First-principles data

According to hybrid DFT (HSE06), HgSe₂Sn₂Te [No. 156] (using the PbSn₂Se₂Te cell parameters) (remark: doubtful: a control may not isolate what it is meant to, or may not be quite as described) has a theoretical direct gap Eg,dir of 1.113 eV.
Experiment gives unstrained GaAs (F-43m) a band gap of 1.5 eV (0 K). At the DFT (r2SCAN) level, cubic gallium arsenide (+4.5% strain applied along the [001] axis) shows a theoretical direct gap Eg,dir of 0.636 eV.
At the GW (G0W0 from HSE06) level, Cu₂S₃SeSnZn [No. 1] (+1% strain applied along the [010] axis) shows a theoretical direct gap Eg,dir of 1.000 eV.
At the DFT (r2SCAN) level, baddeleyite-type NOTa shows a formation energy of -2.2 eV/atom.
Measurements on unstrained Bi2Se3 (R-3m) find a static permittivity of 113 (in the basal plane). At the r²SCAN+D4 level, bismuth selenide [No. 167] (using the Bi₂S₃ cell parameters) (remark: doubtful) shows an ε(0) of 41.
At the DFT-PBEsol level, AgCu₂NaSe₂ [No. 164] shows a lowest zone-centre optic mode frequency (negative when imaginary) of 52.77 cm-1.
According to DFT (r2SCAN), CsH₄TlZn [No. 107] has a directionally averaged hole effective mass (harmonic mean) of 0.561 m_e.
According to DFT (r2SCAN), inverse perovskite InNTi₃ (under biaxial strain of +2% in the (001) plane, other dimensions fixed) has a lowest zone-centre optic mode frequency (negative when imaginary) of 152.4 cm-1.
According to SCAN+rVV10, MgPt₂Si [No. 139] has a density of states N(E) averaged over approximately EF ± 0.2 eV of 0.507 states/eV per atom and a mean Fermi velocity ⟨vF⟩ of 4.859 10⁵ m/s.
At the rev-vdW-DF2 level, AsCoS₄ [No. 12] shows an average electron effective mass of 2.97 m_e.
According to MS0, Ba2AuAs [Fm-3m] has a theoretical direct gap Eg,dir of 1.032 eV.
According to SevenNet-l3i5 (machine-learned potential), CCa₂La₄NSn₂ [No. 139] (remark: without LO-TO splitting) has a top zone-centre optical mode of 332 cm-1.
According to r²SCAN+D3(BJ), BaFSe₂Y [No. 123] has an ε(0) of 26.
At the SevenNet-l3i5 (machine-learned potential) level, Ti3RhNi2 [P4/mmm] shows a formation energy of -0.6 eV/atom.
According to rev-vdW-DF2, Hf₂N₆Ti₃Zr [No. 12] (uniaxial ε_[100] = +1.6%, ε⊥ = 0) has a density of states N(E) averaged over approximately EF ± 0.4 eV of 0.407 states/eV per atom.
At the HSEsol level, perovskite potassium magnesium fluoride [No. 221] shows a theoretical bandgap of 9.6 eV.
At the hybrid DFT (HSE06) level, PtIn2 [Fm-3m] (+1.5% uniaxial strain along [110]) shows a lowest zone-centre optic mode frequency (negative when imaginary) of 131.0 cm-1.
At the TPSS level, Y2O2BrI [P4mm] (+2.25% shear strain between [110] and [001]) shows a theoretical bandgap of 3.7 eV.
At the DFT (r2SCAN) level, CdNaSb [No. 129] shows a directionally averaged hole effective mass (harmonic mean) of 0.175 m_e.
According to DFT (r2SCAN), SiWZr [No. 69] has a density of 10.30 g/cm3, an average nearest-neighbor distance of 2.623 Å, a cell parameter a of 5.131 Å, a cell length b of 8.453 Å, a c-axis length of 9.019 Å and an average distance from the Zr site to its 15 nearest neighbors of 3.038 Å.
According to DFT (LDA), AgNa₂Sn [No. 216] (remark: without LO-TO splitting) has a top zone-centre optical mode of 204 cm-1.
At the rev-vdW-DF2 level, GeSSc [No. 129] (using the YGeS cell parameters) shows a density of states N(E) averaged over approximately EF ± 0.2 eV of 0.398 states/eV per atom.
According to TASK, La₂S₂Se [No. 71] (remark: doubtful) has an average electron effective mass of 0.99 m_e.
According to r²SCAN+rVV10, ordered GaP₀.₄As₀.₆ [No. 160] has a volume of 22 Å³ per atom.